[PBEsol+D3(BJ)] AlGa7C6 (space group #6) (remark: doubtful: it includes the strain energy of another functional's geometry): E_mix (ref. Al4C3 and Ga4C3, both R-3m) = 5.784 meV per atom